{"compound": "SiC", "space_group": "P6₃mc, No. 186", "system": "primary C recoil, 4H structure, 0 K, supercell of 192 atoms, struck atom 4-fold coordinated by Si on one of the symmetry-distinct sites, initial velocity ≈3° from [0001] and 68° from the line to a bonded atom, aimed 0.2 Å wide of the Si atom 3.1 Å down the path", "method": "r2SCAN molecular dynamics", "remark": "not checked against measurements; from the kinematics of one head-on collision with a free atom", "threshold H ion energy for any lasting displacement damage [eV]": 325, "threshold He ion energy for any lasting displacement damage [eV]": 124, "threshold B ion energy for any lasting displacement damage [eV]": 93.3, "threshold F ion energy for any lasting displacement damage [eV]": 98.0, "threshold Ar ion energy for any lasting displacement damage [eV]": 131, "threshold As ion energy for any lasting displacement damage [eV]": 195}